| Crystal | System | Method | Remark | Result |
|---|---|---|---|---|
| (101) surface of α-cristobalite SiO2 with a single-silanol density of 4.9 nm⁻² | etch step (*O)3SiCl + HF(g) → (*O)2SiClF + *OH (HF breaking the Si-O back bond), 1.63 nm² slab model | r²SCAN+rVV10 | not checked against measurements | adsorption energy E_ads before reaction (negative = exothermic) -0.66 eV; reaction energy from separated reactants to product 0.52 eV; product energy relative to the separated reactants at the best site found -0.46 eV |
| Si(100)-(2×1), with one H on each dimer atom | etch step (*Ge)(*Si)(*SiH)SiH + H2O2(g) → (*Ge)(*Si)SiH(OH) + *SiH(OH) (H2O2 breaking the Si-Si dimer bond; Ge in place of one of the site's Si neighbours), 1.18 nm² cell | ωB97M-V//r²SCAN+rVV10 | not checked against measurements | E_ads before reaction (negative = bound) -0.25 eV; reaction energy from the separated reactants to the product -5.37 eV |